Computed values

| Formula | Symmetry | System | Functional | Remark | Result |
|---|---|---|---|---|---|
| CaCu$_2$Pb$_2$Sc | P$\bar{3}$m1, No. 164 | - | DFT (LDA) | - | volume 21 Å³/atom |
| Nb$_2$O$_8$ScY | I$\bar{4}$, No. 82 | - | DFT-PBEsol | - | formation energy from the elements -3.2 eV per atom |
| Ga4Pb | I4/m | on the lattice of Al4Pb | DFT-PBEsol | - | lowest zone-center optical phonon frequency (negative if imaginary) 55.78 cm^-1 |
| Ag$_3$Al$_5$ | Amm2, No. 38 | - | r²SCAN+SOC | - | volume 16 Å³/atom |
| LuAgSeTe | R-3m | - | r²SCAN+SOC | - | formation energy from the elements -1.1 eV per atom |
| cubic CaZrO3 | Pm-3m | - | DFT (r2SCAN) | without LO-TO splitting | highest phonon wavenumber at q = 0 (without LO–TO splitting) 609 cm^-1 |
| AgPt | P4/nmm | on the lattice of RuPt | DFT (r2SCAN) | - | DOS near E$_F$ (about ±0.2 eV) 0.702 states/eV per atom; Fermi velocity averaged over the Fermi surface 4.959 10⁵ m/s |
| CuGe$_2$La$_2$Pd | P$\bar{6}$m2, No. 187 | at a pressure of 1.5 GPa | DFT (r2SCAN) | - | lattice parameter a 4.294 Å; c-axis lattice parameter 8.380 Å; calculated density 7.359 g/cm3; mean nearest-neighbour (NN) spacing 2.734 Å; minimum first-shell coordination distance d$_{min}$ of Pd 2.479 Å; distance from Pd to its farthest first-shell neighbor 2.479 Å |
| AsNb$_3$P$_2$ | Fdd2, No. 43 | - | DFT (r2SCAN) | - | volume 17 Å³/atom |
| In$_{12}$Mn | Im$\bar{3}$, No. 204 | - | SevenNet-l3i5 (machine-learned potential) | - | C$_{11}$ 38.67 GPa; C$_{12}$ 35.56 GPa; C$_{44}$ 0.23 GPa |
| As$_2$In$_7$P$_5$ | R3m, No. 160 | - | hybrid DFT (HSE06) | - | theoretical minimum direct band gap 0.941 eV |
| CCoV$_2$ | R3m, No. 160 | - | DFT-PBEsol | - | volume 10 Å³/atom |
| O$_4$SSb$_4$Te | Cmmm, No. 65 | - | hybrid DFT (HSE06) | - | volume 17 Å³/atom |
| Li$_7$Ni | Fm$\bar{3}$m, No. 225 | - | PBEsol+DMFT | - | maximum long-time d-shell magnetic moment in the paramagnetic phase 0.188 μB; max. d-shell μ$_{inst}$ 0.945 μB; mass enhancement factor 1.268 |
| AuHfPt$_2$ | I4/mmm, No. 139 | biaxially strained by -0.5% in the (001) plane | PET-MAD-S 1.6 (machine-learned potential) | - | volume 17 Å³/atom |
| AuBiOSe | Cmme, No. 67 | - | hybrid DFT (HSE06) | - | theoretical minimum direct band gap 0.905 eV |
| AlHfSc | P4/nmm, No. 129 | - | r²SCAN+rVV10 | - | DOS near E$_F$ (about ±0.2 eV) 0.840 states/eV per atom |
| trigonal LaYGa$_{2}$Zn$_{2}$ | #164 | - | BLYP | - | DOS near E$_F$ (about ±0.2 eV) 0.554 states/eV per atom |
| CaCd2C3N6 | C2/m | - | DFT-PBEsol | doubtful: it relaxed to a cell whose proportions differ from the given one's by over 8% | direction-averaged hole mass m$_h$ (harmonic mean) 1.349 m0; G$_{VRH}$ 22.00 GPa; aggregate Young's modulus Y (VRH) 60.97 GPa; highest Γ-point phonon frequency of the simulation cell 2060 cm^-1; excess enthalpy over a mechanical mixture of R$\bar{3}$m CdCN$_2$ and R$\bar{3}$m CaCN$_2$ -0.689 meV atom⁻¹; Poisson's ratio (Voigt–Reuss–Hill average) 0.386 |
| CdMg$_2$OS$_2$ | Cm, No. 8 | - | AM05 | doubtful: it includes the strain energy of another functional's geometry | excess enthalpy over a mechanical mixture of P3m1 CdMg$_2$O$_3$ and P3m1 CdMg$_2$S$_3$ 51.44 meV atom⁻¹ |
| BaBr$_2$H | P2/m, No. 10 | - | r²SCAN+D4 | - | relative permittivity ε$_r$ (electronic contribution, averaged over directions) 3.165; static refractive index n(0) averaged over directions 1.779 |
| In2GaP3 | P3m1 | -2.25% biaxial strain in the (0001) plane | QSGW | - | theoretical minimum direct band gap 1.805 eV |
| Cu$_2$Rh | I4/mmm, No. 139 | - | DFT-PBEsol | - | in-plane ρλ product 5.524 10⁻¹⁶ Ω m²; ρ$_0$ × λ (∥ c) 12.58 10⁻¹⁶ Ω m² |
| K$_3$NbO$_9$Ta$_2$ | Cmmm, No. 65 | - | DFT-PBEsol | - | lowest zone-center optical phonon frequency (negative if imaginary) -142.0 cm^-1; relative permittivity ε$_r$ (electronic contribution, averaged over directions) 5.771; static refractive index n(0) averaged over directions 2.402 |